Crystal; Symmetry; Case; Theory; Remark; ΔE vs. the undeformed cell [meV per atom]
W2VSe4Te2; P3m1, No. 156; (0001) biaxial strain, ε = -2%; rVV10; doubtful; 9.200